DFT results

r2SCAN on HSE06 geometries run on c-BN, substitutional Cr impurity at the B site, charge 0, spin 3/2, about C2v symmetry, nucleus: B with 4 N at 1.53 to 1.58 Å, 2.6 Å from the atom with the most spin, mean of 2 alike finished: CQ(¹¹B) = 0.27 MHz, site spin magnetisation (Voronoi-cell integration) = 0.014 electrons